## α-quartz germania (space group P3_121, no. 152), N-Y pair (N_O–Y_Ge), charge 0, spin 1, about C1 symmetry
PBEsol on HSE06 geometries results
remark: such values missed their lab check; not corrected for spin contamination; values under 150 MHz may be the supercell's
electron spin dipole-dipole part of the fine-structure parameter D: 45029 MHz
unsigned ZFS E value (electron spin dipolar term only): 100 MHz

## zinc-blende gallium(III) phosphide, Si-vacancy pair (Si_Ga–V_Ga), charge +1, spin 3/2, about Cs symmetry
r2SCAN on HSE06 geometries results
remark: such values missed their lab check; the ground state is unsure; not corrected for spin contamination; values under 150 MHz may be the supercell's
electron spin dipole-dipole part of the fine-structure parameter D: 320 MHz
unsigned ZFS E value (electron spin dipolar term only): 12 MHz

## hexagonal lanthana, N-N pair (N_O–N_O), charge +2, spin 1, on the O site with 6 La at a mean 2.73 Å and the O site with 4 La at a mean 2.39 Å, about Cs symmetry
HSE results
remark: such values missed their lab check; not corrected for spin contamination; values under 150 MHz may be the supercell's
electron spin dipole-dipole part of the fine-structure parameter D: 19618 MHz
unsigned ZFS E value (electron spin dipolar term only): 97 MHz

## alpha-aluminum oxide (space group R-3c, no. 167), C-Ge pair (C_O–Ge_Al), charge +1, spin 1, about C1 symmetry
r2SCAN on HSE06 geometries results
remark: such values missed their lab check; not corrected for spin contamination
electron spin dipole-dipole part of the fine-structure parameter D: 22432 MHz
unsigned ZFS E value (electron spin dipolar term only): 231 MHz

## BN (space group F-43m), Zn on B's site, charge +1, spin 1, about C3v symmetry
r2SCAN on HSE06 geometries results
remark: such values missed their lab check; not corrected for spin contamination
electron spin dipole-dipole part of the fine-structure parameter D: 2051 MHz
unsigned ZFS E value (electron spin dipolar term only): 0.00 MHz

## diamond (carbon), Mg–vacancy pair (Mg_C–V_C), charge +1, spin 3/2, about C2h symmetry
PBEsol on HSE06 geometries results
remark: such values missed their lab check; a state with opposed spins is lower; the ground state is unsure; not a gapped ground state in this method; not corrected for spin contamination; values under 150 MHz may be the supercell's
electron spin dipole-dipole part of the fine-structure parameter D: -630 MHz
unsigned ZFS E value (electron spin dipolar term only): 100 MHz